Simulation summary

[r²SCAN+rVV10] Fm-3m La(100) on Pa-3 CoS2(100): work of separation = 5.46 J/m², shortest distance across = 2.63 Å, contact potential = -2.11 eV
[r²SCAN+rVV10 with HSE06 band edges] MoSe2(0001) on top of BaMg2As2(0001), fit 2: valence offset (film less substrate) = -0.873 eV, conduction offset (film less substrate) = -1.05 eV
[r²SCAN+rVV10] Ba2HfS4(001) on monoclinic BiVO4(010): work of separation = 0.984 J/m², shortest distance across = 2.71 Å, interface dipole = -1.72 eV
[r²SCAN+rVV10] Fm-3m Pt(111) on P63/mmc NiAs(10-11), fit 4: work of separation = 3.13 J/m², shortest distance across = 2.38 Å, contact potential = 1.15 eV
[r²SCAN+rVV10] LiAlGe(110) on NdAlO3(11-20): work of separation = 1.39 J/m², shortest distance across = 1.82 Å, interface dipole = 0.570 eV
[r²SCAN+rVV10] NdGa2(10-11) on ScAl3N4(010) [wurtzite (11-20)]: shortest distance across = 1.94 Å, interface dipole = 0.912 eV
[r²SCAN+rVV10] Fm-3m Cu(110) on Cmm2 V2MoO8(010): shortest distance across = 1.91 Å, interface dipole = -1.39 eV
[r²SCAN] Ta3Bi on amorphous Al2O3 (remark: a learned potential made the glass; this method failed a lab check: effective work function on HfO₂): effective work function = 4.38 eV
[r²SCAN+rVV10] Zr3GeO8(001) on ZnO(10-10): work of separation = 1.59 J/m², shortest distance across = 1.95 Å, interface dipole = 0.596 eV
[r²SCAN+rVV10 with HSE06 band edges] Pt(111)/KLaO2(0001) stack (remark: this method failed a lab check: a barrier's change between two metals on one substrate): electron barrier = 4.45 eV, hole barrier = 0.683 eV
[r²SCAN+rVV10 with HSE06 band edges] Cs2HgO2(001) on top of cubic SrZrO3(100), fit 4: valence offset (film less substrate) = 0.992 eV, conduction offset (film less substrate) = -0.449 eV
[HSE06+SOC] junction between Al0.8125Ga0.1875N and In0.1875Al0.8125N (substrate: GaN(0001)): electron barrier from the first layer into the second = -0.736 eV, theoretical first layer's gap = 4.67 eV, theoretical second layer's gap = 3.67 eV
[r²SCAN+rVV10] P63/mmc Zr2InN(0001) on R3m RbIO3(11-20): shortest distance across = 2.10 Å, interface dipole = -0.0103 eV
[HSE06+SOC] junction between Ge and Si0.75Ge0.125Sn0.125 (substrate: Si(001)): electron barrier from the first layer into the second = -0.385 eV, hole barrier from the first layer into the second = 0.460 eV, theoretical first layer's gap = 0.455 eV, theoretical second layer's gap = 0.530 eV
[r²SCAN+rVV10] InSe(0001) (P6_3/mmc) on SrSiO3(11-1), fit 2: work of separation = 0.258 J/m², shortest distance across = 2.18 Å, interface dipole = 0.594 eV
[r²SCAN+rVV10] V3B4(001) on Tb(10-10): work of separation = 3.45 J/m², shortest distance across = 2.71 Å, contact potential = 0.719 eV
[r²SCAN+rVV10] cubic CdS(110) on SnS(100): work of separation = 0.319 J/m², shortest distance across = 3.10 Å, interface dipole = 0.667 eV
[HSE06 with r²SCAN's spin-orbit shift] bilayer with BN on top of WTe2: theoretical lower sheet's gap = 1.14 eV, theoretical upper sheet's gap = 5.65 eV
[r²SCAN+rVV10] PtGe2(010) on InGaO3(11-20): shortest distance across = 1.86 Å, interface dipole = 0.842 eV
[r²SCAN+rVV10 with HSE06 band edges] RbErO2(0001) on top of ZnAl2S4(111) (remark: 4f levels left out): valence offset (film less substrate) = -1.43 eV, conduction offset (film less substrate) = 0.247 eV
[r²SCAN+rVV10] Co2AlSi2(01-11) on Na2S(110), fit 4 (remark: this method failed a lab check: work of separation): work of separation = 0.757 J/m²
[r²SCAN+rVV10] P63/mmc Mo2GaC(0001) on R-3 CrCl3(0001): shortest distance across = 2.53 Å, interface dipole = -0.500 eV
[r²SCAN+rVV10] Na(111) on PtTe(0001): work of separation = 0.969 J/m², shortest distance across = 2.95 Å, contact potential = -2.10 eV
[r²SCAN+rVV10] W2C(101) on CoAl(111): work of separation = 5.26 J/m², shortest distance across = 1.94 Å, contact potential = -0.222 eV